First-principles data

SevenNet-0 (machine-learned potential) gives RuPdPt$_2$Ge$_4$ in Pm, monoclinic a Hill shear modulus of 26.12 GPa, a VRH-averaged elastic modulus E of 73.22 GPa, a Voigt-Reuss-Hill Poisson ratio ν$_{VRH}$ of 0.401, a longitudinal acoustic velocity (polycrystalline average) of 3.772 km/s, a transverse sound velocity v$_t$ of the polycrystalline aggregate of 1.531 km/s and a θ$_D$^el of 202.5 K. DFT (PBE) predicts that Ti$_5$MnSb$_2$ in I4/mcm, tetragonal has a highest spin moment of any atom of 0.960 μB. r2SCAN meta-GGA gives WMo3C4 in Pmm2 a first-shell C bond distance (max.) of 2.202 Å. mBJ gives Ge$_2$ZrSiO$_6$ in Pmm2, orthorhombic (lattice parameters set to Ge$_2$ZrTiO$_6$ values) a hole eff. mass (directional harmonic avg.) of 0.831 m₀. HSE06@PBE gives HfO$_2$ in C2/m, monoclinic a theoretical energy gap of 6.80 eV. In experiments on HfO2 (phase not stated), the band gap is 5.8 eV (approximate value). GLLB-SC predicts that PBr3 in P63 (+1% biaxial strain in the (0001) plane, other dimensions held) has a theoretical minimum direct band gap of 4.996 eV. DFT (PBE) predicts that Ga2AlSb3 in Cc has an energy relative to the Imm2 ordering of -0.008 meV/atom. PBE+D3(BJ) gives ZnSn$_3$O$_4$ in I4mm, tetragonal a low-frequency dielectric constant of 16.5. r2SCAN meta-GGA gives TiSiC2 in P3m1 a mean atomic volume of 11.7 Å3/atom. optB88-vdW predicts that SnGeSSe in Pmc2$_1$, orthorhombic ((001) in-plane biaxial strain of -1%) has a mean atomic volume of 25.8 Å3/atom. PET-OMAD-S+D3(BJ) (machine-learned potential) predicts that InGaS$_2$ in P$\bar{6}$m2, hexagonal has a mean atomic volume of 22.4 Å3/atom. DFT (PBE) gives Mn$_4$NiGe in P4/mcc, tetragonal a unit-cell edge length a of 5.687 Å and a lattice constant c of 4.965 Å. DFT (PBEsol) gives a sheet of SnSe (on the lattice of GeSe) an electron affinity (EA) of 3.23 eV. PET-OMAD-S (machine-learned potential) gives GeSi2N4 in P21/m (+2.4% uniaxial strain along [001]) an E$_{strained}$ − E$_{unstrained}$ of 5.462 meV/atom and an axial stress under uniaxial loading (tensile positive) of 6.700 GPa. rev-vdW-DF2 predicts that CdCl2-type NiCl2 in R-3m has a theoretical energy gap of 0.82 eV. Experimentally, NiCl2 (R-3m) has a band gap of 4.7 eV. rev-vdW-DF2 predicts that Hf$_2$Si$_3$C$_4$Ge in R3m, rhombohedral ((0001) in-plane biaxial strain of -1.5%) has a mean atomic volume of 13.4 Å3/atom. WC gives Zn$_4$SeTe$_3$ in P3m1, trigonal an electron effective mass of 0.07 m₀. DFT (PBEsol) predicts that In$_6$AlSb$_5$As$_2$ in R3m, rhombohedral has an E$_f$ of -0.10 eV atom⁻¹. WC gives PtInSn in I$\bar{4}$m2, tetragonal a D(E) averaged from about 0.4 eV below to about 0.4 eV above E$_F$ of 0.322 states/eV per atom. PET-MAD-S 1.6 (machine-learned potential) predicts that wurtzite ZnSe ((0001) in-plane biaxial strain of +1%) has an E$_{strained}$ − E$_{unstrained}$ of 1.723 meV/atom and a mean biaxial stress (tension positive) of 1.197 GPa. SevenNet-l3i5 (machine-learned potential) gives MgPt in P2$_1$3, cubic ((001) in-plane biaxial strain of -1%) a mean atomic volume of 16.4 Å3/atom. r2SCAN meta-GGA gives HfTaMoC$_3$ in P3m1, trigonal (shear strain of +4.5% between the [1$\bar{1}$00] and [11$\bar{2}$0] directions) a D(E) averaged from about 0.2 eV below to about 0.2 eV above E$_F$ of 0.379 states/eV per atom, an E$_{strained}$ − E$_{unstrained}$ of 14.42 meV/atom and a σ$_{shear}$ of 9.020 GPa. WC predicts that BiO$_2$ in P4$_2$/mnm, tetragonal (starting from the Imma phase) (remark: doubtful: it includes the strain energy of another functional's geometry) has an E − E$_{fluorite}$ of -60.01 meV/atom. DFT-LDA gives AlGaAs$_2$ in Pmc2$_1$, orthorhombic an energy relative to the Pm ordering of 0.916 meV/atom.